Simulation summary

With r2SCAN+rVV10 shifted to the HSE06 gap, we obtain for InAgCsBr6 in C2, #5 a principal refractive index at 589 nm (16° from a) of 1.80, a refractive index at 589 nm at 21° to the c axis of 2.15 and a refractive index n for 589 nm light polarised nearly perpendicular to (010) of 2.97.
With r2SCAN+rVV10 shifted to the HSE06 gap, we obtain for C14H18N4 in Pc a principal refractive index at 589 nm (11° from a) of 1.63, a refractive index at 589 nm at 32° to the c axis of 1.99 and a refractive index n_b at 589 nm of 2.01.
With r2SCAN shifted to the HSE06 gap, we obtain for RuK2Rb2O4 in C2/m, #12 a principal refractive index at 589 nm (27° from a) of 1.81, a refractive index at 589 nm for light polarized at 8° to b of 2.13 and a refractive index at 589 nm at 40° to the c axis of 2.23.
Calculations on Bi2NdNa3S6 in C2/m, #12 with r2SCAN shifted to the HSE06 gap yield a n(589 nm, E ⊥ ab) of 2.69, a n_a(589 nm) of 2.96 and a refractive index n_b at 589 nm of 2.96.
Calculations on NaNdSeS in R3m with r2SCAN+rVV10 shifted to the HSE06 gap yield a n_⊥c (λ = 589 nm) of 2.53 and a refractive index n_c at 589 nm of 2.36.
With r2SCAN shifted to the HSE06 gap, we obtain for Pd2MnO6 in Pnnm, #58 a n_a(589 nm) of 3.80, a refractive index n_b at 589 nm of 3.94 and a refractive index n_c at 589 nm of 4.14.
Calculations on C18H34MgN4O14 in P-1, #2 with r2SCAN+rVV10 shifted to the HSE06 gap yield a principal refractive index at 589 nm (19° from a) of 1.49, a refractive index at 589 nm at 16° to the c axis of 1.68 and a refractive index at 589 nm for light polarized at 11° to b of 1.80.
With r2SCAN shifted to the HSE06 gap, we obtain for Al4BaSb2O12 in I4/m, #87 a n_⊥c (λ = 589 nm) of 1.80 and a refractive index n_c at 589 nm of 1.83.
Calculations on K2PbSe2O8 in R-3m, #166 with r2SCAN shifted to the HSE06 gap+SOC yield a n_⊥c (λ = 589 nm) of 1.83 and a refractive index n_c at 589 nm of 1.84.
With r2SCAN+rVV10 shifted to the HSE06 gap, we obtain for C4H6N2O in Fdd2, #43 a n_a(589 nm) of 1.69, a refractive index n_b at 589 nm of 1.82 and a refractive index n_c at 589 nm of 1.62.
With r2SCAN+U shifted to the HSE06 gap, we obtain for CoCdP2O7 in P1, #1 a principal refractive index at 589 nm (20° from a) of 1.72, a refractive index at 589 nm at 19° to the c axis of 1.75 and a refractive index at 589 nm for light polarized at 24° to b of 1.75.
With r2SCAN shifted to the HSE06 gap, we obtain for TaAlEuO5 in C2/c, #15 a refractive index n_b at 589 nm of 2.25, a principal refractive index at 589 nm (22° from a) of 2.55 and a refractive index at 589 nm at 47° to the c axis of 2.58.
Calculations on Cs2BO3 in P63/mmc, #194 with r2SCAN shifted to the HSE06 gap yield a n_⊥c (λ = 589 nm) of 3.31 and a refractive index n_c at 589 nm of 1.58.
With r2SCAN+rVV10 shifted to the HSE06 gap, we obtain for C15H18Cl2S2 in C2/c, #15 a refractive index n_b at 589 nm of 1.77, a principal refractive index at 589 nm (13° from a) of 1.78 and a refractive index at 589 nm at 38° to the c axis of 1.96.
With r2SCAN+rVV10 shifted to the HSE06 gap, we obtain for In2UBr4F2 in C2/m a refractive index at 589 nm at 40° to the c axis of 1.94, a refractive index n_b at 589 nm of 2.07 and a principal refractive index at 589 nm (33° from a) of 2.09.
With r2SCAN+rVV10 shifted to the HSE06 gap, we obtain for C9H11Cd2NO13 in P-1 a principal refractive index at 589 nm (axis close to the bc-plane normal) of 1.63, a refractive index at 589 nm for light polarized at 23° to b of 1.81 and a refractive index at 589 nm at 24° to the c axis of 1.85.
With r2SCAN+U shifted to the HSE06 gap, we obtain for WCrMnO6 in P-1, #2 a refractive index at 589 nm at 43° to the c axis of 2.44, a refractive index at 589 nm for light polarized at 11° to b of 2.80 and a refractive index at 589 nm at 48° to the c axis of 2.93.
With r2SCAN+rVV10 shifted to the HSE06 gap, we obtain for Ga3RbBr8 in C2/m, #12 a refractive index n_b at 589 nm of 1.87, a principal refractive index at 589 nm (36° from a) of 1.87 and a refractive index at 589 nm at 41° to the c axis of 1.93.
With r2SCAN+U shifted to the HSE06 gap, we obtain for CoAgSrF6 in P42nm, #102 a n_⊥c (λ = 589 nm) of 1.77 and a refractive index n_c at 589 nm of 1.66.
With r2SCAN+U shifted to the HSE06 gap, we obtain for Fe13O15 in P-1 a refractive index at 589 nm at 33° to the c axis of 2.41, a principal refractive index at 589 nm (51° from a) of 2.94 and a principal refractive index at 589 nm (39° from a) of 3.39.
With r2SCAN+rVV10 shifted to the HSE06 gap, we obtain for RaPb2C2O6F2 in R-3m, #166 a n_⊥c (λ = 589 nm) of 2.01 and a refractive index n_c at 589 nm of 1.82.
With r2SCAN+U+rVV10 shifted to the HSE06 gap, we obtain for TiK2Cl4F in P4/mmm, #123 a n_⊥c (λ = 589 nm) of 1.70 and a refractive index n_c at 589 nm of 1.60.
Calculations on TlIn2GaSe4 in I222 with r2SCAN+rVV10 shifted to the HSE06 gap yield a n_a(589 nm) of 3.64, a refractive index n_b at 589 nm of 3.80 and a refractive index n_c at 589 nm of 3.67.
With r2SCAN shifted to the HSE06 gap, we obtain for Pr3AsS5Cl2 in Cc, #9 a refractive index at 589 nm at 28° to the c axis of 2.54, a refractive index n_b at 589 nm of 2.55 and a principal refractive index at 589 nm (19° from a) of 2.60.